First-principles data

free-standing (100) slab of polar orthorhombic (Pca21) Hf0.5Zr0.5O2 with 6 cation layers, c is the polar axis, cation planes alternate between Hf and Zr, top and bottom surfaces each carry 1 excess O as peroxide per cell (26 Å²) by r²SCAN+rVV10 (remark: not checked against measurements) -> mean bond length of peroxide O bound to 2 cations (at the polarization's negative face) 2.20 Å, mean Bader charge of peroxide O bound to 2 cations (at the polarization's negative face) -0.69 e